compound, space group, system, functional, calculated band gap [eV]
Mg3Sc4Cu, P4/mmm, "(110) surface, 9.2 Å film", r2SCAN, 0.0